[PBEsol ΔSCF on r²SCAN+rVV10 geometries] pristine (001) facet of m-HfO₂, surface Hf atom (bonded to 5 O, and to O of the adsorbate; 0.7 Å below the adsorbate-free surface's top heavy atom) beside reacted MoO2Cl2 (split into ClMoO2 (on Hf and O) and Cl (on Hf)), adsorbed at an areal density of 0.95/nm² (remark: its lab check passed, but had no case like this; the surface is metastable, as it has a lower form; other products may be lower; less sure for a transition metal in a compound): ΔEB(Hf 4f7/2) relative to the substrate line = -0.09 eV